Calculated properties

RPBE//rev-vdW-DF2 predicts that the surface step CpIr(cod)* + O* → CpIr(cyclo[CCH2CH2CHCHCH2CH2CH])* + OH* on the Ir(211) surface (cod: 1,5-cyclooctadiene) (remark: this method puts whole depositions too far uphill; an adsorbate's ring lies on the surface, and has nearly left its metal) has an energy of reaction with all species adsorbed separately of -0.77 eV.